low-density amorphous InGaZnO4 (4.75 g/cm³), 96 O atoms, pristine, quenched model 4 by LAK on r²SCAN geometries (remark: such values missed their lab check; a learned potential made the glass) -> mean absolute C_Q(¹⁷O) (all sites) 3.99 MHz, site-averaged magnitude of the ¹⁷O NMR quadrupolar coupling C_Q (73 sites with 3 metal atoms in the first coordination shell) 4.45 MHz, site-averaged magnitude of the ¹⁷O NMR quadrupolar coupling C_Q (22 sites with 4 metal atoms in the first coordination shell) 2.37 MHz